Computed values

| Compound | Symmetry | System | Theory | Remark | Result |
|---|---|---|---|---|---|
| RuIrSi2 | P4/mmm | - | DFT (r2SCAN) | - | volume 13 Å³/atom |
| trigonal CaZn2Sb2 | P-3m1, #164 | (11-20) surface plane, 9.0 Å film | DFT-PBE | - | surface energy 0.4 J/m2 |
| rhombohedral ordered Hg0.5Zn0.5Te | R3m, #160 | (11-20) surface plane, 9.1 Å film | PET-MAD-S 1.6 (machine-learned potential) | - | surface energy 0.2 J/m2 |
| monoclinic Ta3Ge2Si4 | C2, #5 | - | MACE-MPA-0 (machine-learned potential) | - | formation energy -0.4 eV/atom |
| hexagonal hafnium(III) nitride (HfN) | P6_3/mmc, #194 | Zr-on-Hf substitution (ZrHf), under -3% of biaxial strain in the (0001) plane, 25% Zr | DFT-PBE | - | density of states within about 0.4 eV of the Fermi level 0.289 states/eV per atom |
| monoclinic ordered Hf0.75Zr0.25S2 | P2/m, #10 | two-dimensional crystal, 2 layers | PBE+D3(BJ) | - | ionization energy 6.3 eV |
| tetragonal Ti5SiN8 | I-4, #82 | neutral vacancy on the Ti sublattice (VTi) (site 1 of 2), 28-atom cell, from the pure elements | revPBE | doubtful: it includes the strain energy of another functional's geometry | formation energy 10.2 eV |
| orthorhombic antimony selenide iodide (SbSeI) | Pnma, #62 | - | DFT (LDA) | doubtful | hole mass (harmonic mean over directions) 0.581 m_e |
| trigonal IrCo2 | P-3m1, #164 | - | DFT-PBE | - | lattice constant a 2.628 Å; lattice constant c 6.238 Å; density 13.80 g/cm³; mean distance to the nearest neighbour 2.511 Å; shortest distance between two atoms 2.453 Å |
| NaCl-type stannous selenide | - | (110) surface plane, 10.5 Å film | DFT (r2SCAN) | - | mean distance to the nearest neighbour 2.876 Å; distance between the film's outermost nuclei 8.274 Å; shortest distance between two atoms 2.837 Å |
| monoclinic ordered In0.5Ga0.5As0.75P0.25 | Pm, #6 | - | PET-OMat-S (machine-learned potential) | - | volume 26 Å³/atom |
| trigonal TiNb2CN2 | P-3m1, #164 | (10-10) surface plane, 10.7 Å film | DFT-PBE | - | work function 4.0 eV |
| MgSn5O6 | Pmm2 | sheet, 2 layers | r2SCAN+D3(BJ) | doubtful | ionization energy 4.8 eV |
| tetragonal NaAlSi | P4/nmm, #129 | (100) surface plane, 10.2 Å film | AM05 | - | work function 3.3 eV |
| trigonal ZrTa2C3 | P-3m1, #164 | (10-10) surface plane, 11.0 Å film | DFT (r2SCAN) | - | density of states within about 0.2 eV of the Fermi level 0.256 states/eV per atom |
| trigonal ordered Sn0.5Ge0.25Si0.25 | P3m1, #156 | neutral vacancy on the Sn sublattice (VSn) (next to 1 Ge and 3 Si), 32-atom cell, from the pure elements | DFT (LDA) | - | formation energy 2.7 eV |